First-principles data

clean tungsten (110) surface, reaction HfCp(NMe2)3 → C11H22HfN3* + H* (by C-H scission; HfCp(NMe2)3 = (cyclopentadienyl)tris(dimethylamido)hafnium) at a full inhibitor layer of trimethylamine (bound by NMe3 → C3H8N* + ½ H2; 3.4 per nm²), less one molecule per cell,, A = 1.48 nm², P = 10 Pa by transition-state theory on r²SCAN+rVV10 (remark: not checked against measurements; assumes that the H is carried off; with estimated vibrations) => log10(net TOF / s⁻¹) at 150 °C, without competing reactions -3.8, log10(net TOF / s⁻¹) at 250 °C, without competing reactions -4.5, log10(net TOF / s⁻¹) at 350 °C, without competing reactions -4.9
a-Si₃N₄ surface bearing 4.3 NH₂ groups and 4.3 NH groups per nm², reaction N-H* + HfCl4 → N-HfCl3* + HCl at a full inhibitor layer of 1,2-ethanedithiol (bound by ethanedithiol + NH2* → C2H5S2* + NH3; 3.4 per nm²), less one molecule per cell,, A = 1.16 nm², P = 10 Pa by transition-state theory on ωB97M-V//r²SCAN+rVV10 (remark: not checked against measurements; a lower path may exist; an unconfirmed saddle; its edge-sharing tetrahedra may be unusually reactive; one patch of a glass that a learned potential made; other bonds change too; the reference layer relaxed to a lower form; the slab has a lower form; with estimated vibrations) => log10(net TOF / s⁻¹) at 150 °C, without competing reactions -8.7, log10(net TOF / s⁻¹) at 250 °C, without competing reactions -5.0, log10(net TOF / s⁻¹) at 350 °C, without competing reactions -4.1
clean ruthenium (0001) surface, reaction Ru(EtCp)2 → C14H17Ru* + H* (by C-H scission; Ru(EtCp)2 = bis(ethylcyclopentadienyl)ruthenium) at a full inhibitor layer of HCOOH (bound by HCOOH → CHO2* + ½ H2; 7.6 per nm²), less one molecule per cell,, A = 1.57 nm², P = 10 Pa by transition-state theory on rev-vdW-DF2//r²SCAN+rVV10 (remark: not checked against measurements; an unconfirmed saddle; assumes that the H is carried off; with estimated vibrations) => log10(net TOF / s⁻¹) at 150 °C, without competing reactions -8.3, log10(net TOF / s⁻¹) at 250 °C, without competing reactions -7.1, log10(net TOF / s⁻¹) at 350 °C, without competing reactions -6.2
clean TiN(100), reaction MoCl5 → MoCl4* + Cl* at a full inhibitor layer of hexanethiol (bound by HexSH → C6H13S* + ½ H2; 5.6 per nm²), less one molecule per cell,, A = 1.78 nm², P = 10 Pa by transition-state theory on optB88-vdW//r²SCAN+rVV10 (remark: not checked against measurements; from a constrained structure, not a true saddle; other bonds change too; the adsorbed precursor is ionized, so this holds only at about one per cell; the inhibitors move aside, over an unknown barrier; the top may be a constrained point on the way into the layer; with estimated vibrations) => log10(net TOF / s⁻¹) at 250 °C, without competing reactions 3.5, log10(net TOF / s⁻¹) at 400 °C, without competing reactions 2.3, log10(net TOF / s⁻¹) at 550 °C, without competing reactions 1.5
model Ru native oxide: disordered RuO₂ overlayer on Ru(0001), 3.8 OH per nm², reaction Ru(tmm)(CO)3 → Ru(tmm)(CO)2* + CO* (and then CO leaves to the gas; Ru(tmm)(CO)3 = tricarbonyl(trimethylenemethane)ruthenium), A = 1.57 nm², P = 10 Pa by transition-state theory on rev-vdW-DF2//r²SCAN+rVV10 (remark: this method missed its lab check on sticking probabilities; an upper limit; includes a change of the surface's moments; its electronic state is in doubt; one patch of a glass that a learned potential made; the adsorbed molecule has a nearly broken bond) => log10(net TOF / s⁻¹) at 150 °C, without competing reactions -8.7, log10(net TOF / s⁻¹) at 250 °C, without competing reactions -7.2, log10(net TOF / s⁻¹) at 350 °C, without competing reactions -6.2, log10(net TOF / s⁻¹) at 450 °C, without competing reactions -5.5
OH-terminated amorphous Al₂O₃ (7.2 OH nm⁻²), reaction PhPO3H2 → C6H6O3P* + H* (by O-H scission; PhPO3H2 = phenylphosphonic acid), A = 1.11 nm², P = 10 Pa by transition-state theory on r²SCAN+rVV10 (remark: this method missed its lab check on sticking probabilities; a lower path may exist; includes a surface proton's move; one patch of a glass that a learned potential made; other bonds change too; the product can fall back, so it assumes a further step that takes 1 s; the slab has a lower form; with estimated vibrations) => log10(net TOF / s⁻¹) at 150 °C, without competing reactions -0.7, log10(net TOF / s⁻¹) at 250 °C, without competing reactions -0.3, log10(net TOF / s⁻¹) at 350 °C, without competing reactions -0.1, log10(net TOF / s⁻¹) at 450 °C, without competing reactions 0.1
amorphous SiO2 with 4.1 OH per nm², reaction Mo(CO)6 → Mo(CO)5* + CO at a full inhibitor layer of butanoic acid (bound by nPrCOOH + OH* → C4H7O2* + H2O; 3.4 per nm²), less one molecule per cell,, 1.45 nm² cell, gas at 10 Pa by transition-state theory on rev-vdW-DF2//r²SCAN+rVV10 (remark: not checked against measurements; one patch of a glass that a learned potential made; the slab has a lower form; with estimated vibrations) => log10(net TOF / s⁻¹) at 150 °C, without competing reactions -9.3, log10(net TOF / s⁻¹) at 250 °C, without competing reactions -7.6, log10(net TOF / s⁻¹) at 350 °C, without competing reactions -6.4
amorphous Ta2O5 with 4.7 OH per nm², reaction O-[C4H12NSi]* + HfCl4 → O-HfCl3* + [C4H12NSi]Cl at a full inhibitor layer of bis(dimethylamino)dimethylsilane (bound by SiMe2(NMe2)2 + H* → SiC4H12N* + C2H7N; 3.1 per nm²), 1.27 nm² cell, gas at 10 Pa by transition-state theory on optB88-vdW//r²SCAN+rVV10 (remark: not checked against measurements; one patch of a glass that a learned potential made; the slab has a lower form; with estimated vibrations) => log10(net TOF / s⁻¹) at 150 °C, without competing reactions -16.9, log10(net TOF / s⁻¹) at 250 °C, without competing reactions -14.0, log10(net TOF / s⁻¹) at 350 °C, without competing reactions -12.0
bare Mo(110), reaction MoCl5 → MoCl4* + Cl* at a full inhibitor layer of trimethylamine (bound by NMe3 → C3H8N* + ½ H2; 3.3 per nm²), 1.54 nm² cell, gas at 10 Pa by transition-state theory on optB88-vdW//r²SCAN+rVV10 (remark: not checked against measurements; the inhibitors move aside, over an unknown barrier; the product can fall back, so it assumes a further step that takes 1 s; with estimated vibrations) => log10(net TOF / s⁻¹) at 250 °C, without competing reactions 1.8, log10(net TOF / s⁻¹) at 400 °C, without competing reactions 1.4, log10(net TOF / s⁻¹) at 550 °C, without competing reactions 1.1
OH-terminated amorphous HfO₂ (6.7 OH nm⁻²), reaction [C2H5O]* + HfCp(NMe2)3 → NMe2* + [C2H5O]Hf(C5H5)(NMe2)2 (HfCp(NMe2)3 = (cyclopentadienyl)tris(dimethylamido)hafnium) at a full inhibitor layer of ethanol (bound by EtOH + OH* → C2H5O* + H2O; 5.9 per nm²), less one molecule per cell,, A = 1.19 nm², P = 10 Pa by transition-state theory on HSE06-D3(BJ)//r²SCAN+rVV10 (remark: not checked against measurements; a higher saddle may lie on the way; from a constrained structure, not a true saddle; in the adsorbed product the ligand only bridges to the surface; one patch of a glass that a learned potential made; other bonds change too; the constraint may raise the top; the separated products may be too high; with estimated vibrations) => log10(net TOF / s⁻¹) at 150 °C, without competing reactions -31.9, log10(net TOF / s⁻¹) at 250 °C, without competing reactions -27.2, log10(net TOF / s⁻¹) at 350 °C, without competing reactions -24.0
OH-terminated amorphous TiO₂ (4.1 OH nm⁻²), reaction C2H3O2* + H2 → AcOH + H* at a full inhibitor layer of acetic acid (bound by AcOH + OH* → C2H3O2* + H2O; 4.1 per nm²), A = 1.46 nm², P = 10 Pa by transition-state theory on r²SCAN+rVV10 (remark: this method missed its lab check on layers' densities and losses; a higher saddle may lie on the way; one patch of a glass that a learned potential made; the loss may only thin the layer) => log10(net TOF / s⁻¹) at 150 °C, without competing reactions -20.2, log10(net TOF / s⁻¹) at 250 °C, without competing reactions -14.8, log10(net TOF / s⁻¹) at 350 °C, without competing reactions -11.2, log10(net TOF / s⁻¹) at 450 °C, without competing reactions -8.8
OH-passivated 4H-SiC(0001) (one Si–OH bond per topmost Si), reaction O-H* + MoOCl4 → O-MoOCl3* + HCl, A = 0.98 nm², P = 10 Pa by transition-state theory on optB88-vdW//r²SCAN+rVV10 (remark: r2SCAN+rVV10 missed its lab check on sticking probabilities; a higher saddle may lie on the way; an electron probably moves on adsorption; on the hexagonally stacked one of this polytype's two terraces) => log10(net TOF / s⁻¹) at 150 °C, without competing reactions -6.8, log10(net TOF / s⁻¹) at 250 °C, without competing reactions -5.8, log10(net TOF / s⁻¹) at 350 °C, without competing reactions -5.2, log10(net TOF / s⁻¹) at 450 °C, without competing reactions -4.6